Si (space group Fd-3m), interstitial Be at the perfect screw dislocation, Burgers vector 1/2⟨110⟩, line along ⟨110⟩, core structure: glide set, reconstructed with a double period, one defect per 15.4 Å of line
functional: r2SCAN meta-GGA
distance from Be to its nearest atom (at the core, charge 0): 2.17 Å
Löwdin charge of Be (at the core, charge 0): 1.50 e
distance of its best site from the core's centre (charge 0): 1.8 Å
excess Voronoi volume of its best site in the clean core (charge 0): 3.8 %